DFT results

r2SCAN run on VCrGa2 (space group Fm-3m) finished: ρ = 6.90 g/cm3, cohesive energy = 3.64 eV/atom, DOS at the Fermi level = 0.385 per eV per atom
PBEsol run on RuPt (space group No. 187) finished: ρ = 17.30 g/cm3, formation energy ΔEcp relative to the most competing phases = 159 meV per atom, DOS at the Fermi level = 1.36 per eV per atom